{"compound": "VGe2", "space_group": "I4/mmm", "method": "GGA-PBEsol", "DOS within ~0.2 eV of EF [states/eV per atom]": 0.426, "average vF [10⁵ m/s]": 4.849, "isotropic shear modulus μ (Hill approximation) [GPa]": 114.1, "E_VRH [GPa]": 272.1, "elastic modulus C11 [GPa]": 233.0, "elastic modulus C12 [GPa]": 127.0}
{"compound": "orthorhombic Fe4PtPdNi2", "space_group": "Cmmm", "method": "GGA-PBEsol", "volume [A^3/atom]": 12.1}
{"compound": "monoclinic LuScGe2O7", "space_group": "C2", "method": "r²SCAN", "remark": "doubtful", "directionally averaged hole effective mass (harmonic mean) [mₑ]": 2.403}
{"compound": "tetragonal SrHF", "space_group": "P4/nmm", "method": "PBEsol+D3", "volume [A^3/atom]": 15.8}
{"compound": "orthorhombic OsGa2", "space_group": "Fddd", "method": "HSE", "theoretical lowest direct band-gap energy E_dir [eV]": 1.601}
{"compound": "tetragonal BaMn2As2O", "space_group": "P4/mmm", "system": "↑↑↓ spin order", "method": "MS-B86bl", "magnetic moment per atom [μB/atom]": 0.40}
{"compound": "tetragonal In5H9", "space_group": "I4mm", "method": "rev-vdW-DF2", "remark": "doubtful", "lattice parameter c [Å]": 4.815}
{"compound": "Fe3N2", "space_group": "I4/mmm", "system": "no spin", "method": "GGA-PBEsol", "theoretical band gap [eV]": 0.00}
{"compound": "C8H7ClO2Ru", "space_group": "P-1", "system": "+2% biaxial strain in the (001) plane", "method": "HSE06+D3(BJ)", "theoretical lowest direct band-gap energy E_dir [eV]": 4.015}
{"compound": "cubic ZrO2", "space_group": "Fm-3m", "method": "HSE", "remark": "doubtful: it includes the strain energy of another functional's geometry", "ΔEf [eV atom⁻¹]": -3.60, "experimental value": "ZrO2 (α, monoclinic, P21/c): formation enthalpy = -263.04 kcal/mol (single crystal, 298.15 K)"}
{"compound": "rhombohedral Cd2SbCl", "space_group": "R3m", "method": "GGA-PBEsol", "elastic modulus C44 [GPa]": 5.44, "Poisson's ratio (Voigt–Reuss–Hill average)": 0.441, "longitudinal sound velocity vl (polycrystalline) [km s⁻¹]": 2.597, "vt (polycrystal) [km s⁻¹]": 0.845, "Debye temperature ΘD from the average sound velocity [K]": 89.96}
{"compound": "trigonal VPt3Se6Te2", "space_group": "P3m1", "system": "under uniaxial strain of +2% in the [11-20] direction", "method": "r²SCAN", "remark": "doubtful: the cells may differ in a second way, such as a distortion that only some of them made, so their differences needn't come from the stated change", "DOS within ~0.4 eV of EF [states/eV per atom]": 0.346}
{"compound": "hexagonal MgTiTe2", "space_group": "P6_3/mmc", "method": "GGA-PBEsol", "volume [A^3/atom]": 23.2}
{"compound": "tetragonal Co2Ni2GeSi", "space_group": "P4mm", "system": "at the lattice parameters of Pt2Ni2GeSi", "method": "GGA-PBEsol", "elastic modulus C13 [GPa]": 70.13, "elastic modulus C33 [GPa]": 203.8, "elastic modulus C44 [GPa]": 34.11, "largest on-site spin moment [Bohr magnetons]": 0.899, "Poisson's ratio (Voigt–Reuss–Hill average)": 0.324, "longitudinal sound velocity vl (polycrystalline) [km s⁻¹]": 4.576}
{"compound": "orthorhombic CO2", "space_group": "Pbcn", "method": "r²SCAN", "theoretical band gap [eV]": 7.24}
{"compound": "monoclinic NaHSe", "space_group": "Cc", "method": "GGA-PBEsol", "remark": "doubtful", "directionally averaged hole effective mass (harmonic mean) [mₑ]": 1.302}